Within DFT (PBEsol), SnGe5N8 [No. 6] (remark: doubtful) is found to have a hole eff. mass (directional harmonic avg.) of 4.354 mₑ.
Within HSE06 hybrid DFT, CdGeBr6 [R-3] is found to have an E_form of -0.6 eV/atom.